a Si dangling bond (backed by three C) with added OH near the interface of SiO2 on the polar faces of 4H-SiC (model 3) (0.7 Å into the 4H-SiC from its (0001) silicon-face interface with SiO₂ (interface 1)) was studied in r2SCAN meta-GGA (remark: one site in one model; the site was built around H, so may be tight; a lower structure may be missing; its depth differs with its charge; not checked against measurements), where its passivation reaction energy (negative if exothermic) exchanging atoms with O2 molecules and H2 molecules (Fermi level at mid-gap of 4H-SiC) equals -5.10 eV and its ΔEr of passivation by H₂O releasing 1/2 H₂ (ΔEr < 0 exothermic), EF = midgap of 4H-SiC equals -2.61 eV.

Within HSE06 hybrid DFT, a Si dangling bond (backed by one Ge, one O and one Si) with added OH near the interface of HfO2/SiO2 on Si0.5Ge0.5(001) strained to Si (0.4 Å into Si₀.₅Ge₀.₅ from interface 4, the lower-side (001) Si₀.₅Ge₀.₅–SiO₂ interface) (remark: one site in one model; the site was built around H, so may be tight; a lower structure may be missing; not checked against measurements) is found to have a passivation reaction energy (negative = exothermic) with O₂ and H₂ molecules as reservoirs, EF at mid-gap of Si₀.₅Ge₀.₅ of -4.78 eV and a H₂O-based passivation reaction energy with 1/2 H₂ by-product (negative if exothermic), Fermi energy at mid-gap of Si₀.₅Ge₀.₅ of -2.17 eV.